{"compound": "Y2CF2", "space_group": "P-3m1, no. 164", "method": "r2SCAN shifted to the HSE06 gap", "refractive index at 589 nm (E ⊥ c)": 3.27, "refractive index at 589 nm for light polarized along c": 2.51}
{"compound": "Sn2AlGaCa3", "space_group": "Imm2, no. 44", "method": "DFT (r2SCAN)", "Bader partial charge averaged over Ca sites [e]": 1.38, "Bader partial charge averaged over Ga sites [e]": -1.25, "Bader partial charge averaged over Al sites [e]": 0.70, "Bader partial charge averaged over Sn sites [e]": -1.79}
{"compound": "InBiNa2Cl6", "space_group": "R3, no. 146", "method": "r2SCAN+rVV10", "V_zz(Bi) [×10²¹ V/m²]": -2.40, "η_Q(Bi)": 0.00, "Bi NQCC (absolute value) [MHz]": 24.5, "highest nuclear quadrupole resonance frequency of bismuth [MHz]": 4.08, "V_zz(In) [×10²¹ V/m²]": 1.52, "η_Q(In)": 0.00}
{"compound": "Sn2Pt2TaSc", "space_group": "Pmn21, no. 31", "method": "DFT (r2SCAN)", "single-crystal elastic constant C44 [GPa]": 78.1, "single-crystal elastic constant C55 [GPa]": 77.8, "single-crystal elastic constant C66 [GPa]": 55.9}
{"compound": "SnAg2Sr5", "space_group": "I4/mcm, no. 140", "method": "DFT (r2SCAN)", "modulus of rigidity (G) [GPa]": 13.8, "E-modulus [GPa]": 35.3, "ν": 0.28, "ρ_calc [g/cm³]": 4.43, "hydrostatic bulk modulus [GPa]": 26.5, "elastic anisotropy index Aᵁ": 0.58}
{"compound": "ZnPdTi", "space_group": "P4/nmm, no. 129", "method": "DFT (r2SCAN)", "real relative permittivity (n² − k²) at 633 nm": -6.7, "imaginary dielectric function ε_2(633 nm)": 35}
{"compound": "MgAmH4", "space_group": "Cmc21, no. 36", "method": "DFT (r2SCAN)", "site-projected magnetic moment of Am [μ_B]": 5.90}
{"compound": "Sb3SeS3", "space_group": "P-1, no. 2", "method": "hybrid DFT (HSE06)", "theoretical band gap E_g [eV]": 0.00}
{"compound": "C11H16ClNO2", "space_group": "P-1", "method": "r2SCAN+SOC", "spin-splitting energy ΔE (VB) [meV]": 0.00, "spin-splitting parameter α of the valence band [eV Å]": 0.00, "conduction band spin-splitting energy [meV]": 0.00, "SOC-induced spin-splitting parameter α (conduction band) [eV Å]": 0.00}
{"compound": "Sn3Ru2Ti3", "space_group": "P-62m, no. 189", "method": "DFT (r2SCAN)", "mean ε2 over 800–2500 nm (interband only, no Drude term)": 44}
{"compound": "BiLaSe3", "space_group": "Pnma, no. 62", "method": "r2SCAN+rVV10", "lanthanum 5d occupation number per atom": 1.8, "lanthanum 4f occupation number per atom": 0.2, "DOS-weighted average of E − E_VBM over occupied La 4f states [eV]": -1.55, "bismuth 6s occupation number per atom": 2.0, "DOS-weighted average of E − E_VBM over occupied Bi 6s states [eV]": -10.27, "bismuth 6p occupation number per atom": 2.2}
{"compound": "AgPt3Ni2", "space_group": "P-3m1, no. 164", "method": "DFT (r2SCAN)", "plasma frequency ω_p [eV]": 6.70, "rms band velocity at the Fermi level [×10⁵ m/s]": 6.24, "resistivity–mean free path product (ρλ) [×10⁻¹⁶ Ω m²]": 7.93, "smallest intraband plasma frequency [eV]": 4.83, "maximum plasma energy ħω_p [eV]": 7.46, "best-axis ρλ [×10⁻¹⁶ Ω m²]": 6.65}
{"compound": "Au6Ag3Ti", "space_group": "P21/m, no. 11", "method": "DFT (r2SCAN)", "avg. Bader vol. (Ti) [Å3]": 10.3, "avg. Bader vol. (Ag) [Å3]": 15.9, "avg. Bader vol. (Au) [Å3]": 19.2}
{"compound": "KRb4F6", "space_group": "R-3c, no. 167", "method": "DFT (r2SCAN)", "2p-projected local density of states at the Fermi level per eV per fluorine atom": 1.92}
{"compound": "HgCs2P2S6", "space_group": "R-3m, no. 166", "method": "hybrid DFT (HSE06)", "theoretical electronic band gap E_g with SOC included [eV]": 0.00}
{"compound": "MgTa2O6 (magnesium tantalate)", "space_group": "P42/mnm, no. 136", "method": "DFT (r2SCAN)", "CBM effective mass [m0]": 1.80}